Computed values

Task: estimate the rev-vdW-DF2//r²SCAN+rVV10 result for a freestanding WSe2 monolayer with adsorbed CO (0.66 intact molecules per nm²) (remark: not checked against measurements).
Answer: adsorption energy (negative if bound) -0.10 eV

Task: estimate the r²SCAN result for one oxygen atom captured by a single vacancy in cubic aluminium (Al) (Fm-3m, No. 225) (O at a site neighboring 3 Al).
Answer: d_min(O-Al) 1.80 Å and off-centre distance of oxygen from the closest ideal aluminum site (vacated) 1.72 Å

Task: estimate the PBEsol ΔSCF on r²SCAN+rVV10 geometries result for a Cl atom (bonded to Mo, and to 2 Co of the surface; one of 2 alike) of intact adsorbed MoCl5 on uncovered (0001) face of cobalt (adsorbate coverage of 1.19 per nm²) (remark: its lab check passed, but had no case like this; at best metastable, as a reacted form is lower).
Answer: Cl 2p3/2 core-level binding energy (CLBE, Fermi-level reference, aligned to one measured peak) 198.88 eV

Task: estimate the LAK on r²SCAN geometries result for a Ga atom (bonded to 5 O; 3.51 Å from the defect) at an O vacancy holding one H (charge -1; as H on metal; the missing O was bonded to 1 In and 3 Zn; nearest metals In at 1.6 Å, In at 1.8 Å, Zn at 2.0 Å, Zn at 3.6 Å and In at 3.9 Å) in amorphous InGaZnO4 (cooled at 270 K/ps) (remark: such values missed their lab check; a learned potential made the glass; metals trap two of the electrons, and in HSE06 such forms are almost never as stable as charge +1; includes a lasting rearrangement of the glass).
Answer: C_Q(⁷¹Ga) -17.5 MHz

Q: What does HSE06-D3(BJ)//r²SCAN+rVV10 give for aniline adsorbed on H-covered Si0.5Ge0.5(100)-(2×1) in which both atoms of every dimer carry one H each (cell footprint 1.22 nm²) (remark: not checked against measurements; one random arrangement of the alloy)?
A: The non-dissociative adsorption energy (negative if bound) is -0.51 eV.

Q: What does DFT-LDA give for anatase-type TiO2 containing 1 oxygen vacancy and 1 Ti-site Zn for every 12 formula units (lowest in energy of the configurations sampled, Cm structure relaxed to zero stress, undistorted anatase axes a ≤ b) (remark: the same calculation in PBEsol on the r2SCAN+rVV10 structure missed its lab check)?
A: The ε_∞ along a is 6.41, the b-axis optical permittivity is 5.91 and the ε_∞ (E ∥ c) is 5.92.

Q: What does RPBE//rev-vdW-DF2 give for the reaction CCHCHCHCCHCH2CO* → CCHCHCHCCCH2CO* + H* on Rh(211) (remark: not checked against measurements)?
A: The ΔE of reaction with adsorbates at infinite separation is -0.02 eV.

Q: What does r²SCAN give for the 12 O atoms (those within 4 Å of the defect) at an O vacancy (charge 0; the missing O was bonded to 3 In and 1 Ga; nearest metals In at 1.8 Å, Ga at 1.9 Å, In at 2.6 Å, In at 3.4 Å and In at 3.6 Å) in amorphous In-Ga-Zn oxide (In:Ga:Zn = 2:1:1) (remark: not checked against measurements; a learned potential made the glass)?
A: The mean O 1s binding energy shift in the initial-state approximation, relative to the same atoms without the defect is 0.02 eV.

Q: What does r²SCAN-D4//ωB97X-D3(BJ) give for the gas-phase abstraction Rh(acac)(cod) + OH → Rh(cyclo[CH2CH2CHCHCH2CHCHCH])(acac) + H2O (acac: acetylacetonate, cod: 1,5-cyclooctadiene) (remark: the same calculation in ωB97M-V missed its lab check on activation energies)?
A: The activation enthalpy at 298 K relative to the separated reactants on the doublet surface is -54.3 kJ/mol.

Task: estimate the GGA-PBEsol result for perovskite LaAlO3 ((110) film at +2% biaxial strain, space group C2/c) (remark: not checked against measurements).
Answer: lowest zone-centre optical mode frequency (20-atom cell, LO–TO splitting neglected) 53 cm⁻¹ and highest Γ-point optical phonon frequency (20-atom cell, without LO-TO splitting) 719 cm⁻¹

Q: What does r²SCAN ΔSCF on r²SCAN+rVV10 geometries give for a surface C atom (bonded to 3 H, and to O of the adsorbate; 1.2 Å below the adsorbate-free surface's top heavy atom) beside reacted atomic O (turned into CH3O (with CH3 from the slab, on Si)) on CH3-functionalized a-SiO2 with 4.1 Si-CH3 sites per nm² (adsorbate coverage of 0.69 per nm²) (remark: its lab check passed, but had no case like this; one small patch, and a learned potential made the glass; other products may be lower)?
A: The C 1s core-level binding energy (CLBE, from the surface's pre-adsorption vacuum level, aligned to one measured peak) is 291.45 eV.

Q: What does HSE06 ΔSCF on r²SCAN+rVV10 geometries give for an N atom (bonded to 2 C and Si, and to Al of the surface; one of 2 alike) of intact adsorbed SiH(NMe2)3 on bare α-Al2O3(0001) (coverage 0.73 per nm²) (remark: its lab check passed, but had no case like this)?
A: The N 1s core-level binding energy (CLBE, from the surface's pre-adsorption vacuum level, aligned to one measured peak) is 405.49 eV.